## monolayer MoS$_2$ supported by a polar CuInP$_2$S$_6$ monolayer, 2×2 cell on a 1×1 polar layer, mismatch taken up by the polar layer, as its dipole flips from pointing away from MoS$_2$ to pointing at it
HSE06-D3(BJ) on r2SCAN+rVV10 geometries results
remark: not checked against measurements
change in the electrostatic potential step ΔV (vacuum above minus vacuum below): 1.011 V